PBE0 predicts that Ba4TiSn3O12 [Im-3m, no. 229] has a calculated band gap of 4.25 eV.
PBE predicts that TaSi [Fm-3m, no. 225] has a calculated band gap of 0.00 eV.
HSE06@PBE predicts that InSe(0 0 1) surface [Pnnm, no. 58] (thickness t = 6.2 Å) (remark: doubtful) has a calculated band gap of 1.26 eV. When bulk InSe (phase not stated) is measured, the band gap is 1.3 eV (298 K, direct, bulk).
HSEsol gives K2Te [Fm-3m] a calculated band gap of 2.83 eV.